{"formula": "tetragonal NdAuAs2", "sg": "I-4m2, #119", "case": "element: Au", "xc": "r2SCAN", "mean Au 4f7/2 core-level shift due to screening [eV]": -0.01}